DFT results

With RPBE//rev-vdW-DF2, we obtain for the reaction Ru(acac)2(CO)2(g) + 4 [AlH(CH3)2]2(g) → RuAl6(s) + 2 Al(acac)(CH3)2(g) + 2 CO(g) + 4 H2(g) + 12 CH3(g) (acac: acetylacetonate) (remark: this method missed its lab check, putting depositions too far uphill) a reaction energy (electronic) of 17.72 eV, a ΔG at 200 °C with each gas at 1 bar of 6.65 eV, a ΔG at 300 °C with each gas at 1 bar of 4.64 eV and a ΔG at 400 °C with each gas at 1 bar of 2.65 eV.

With DFT-LDA, we obtain for (Zn, Zr)-codoped w-GaN with Zn on 12.5% and Zr on 12.5% of cation sites (no applied stress, one SQS realization with cell contents Ga₃₆Zn₆Zr₆N₄₈) (remark: the same calculation in r2SCAN+rVV10 missed its lab check) an ordinary component of the high-frequency dielectric tensor, E ⊥ c of 6.35 and an out-of-plane optical dielectric constant (parallel to c) of 6.62.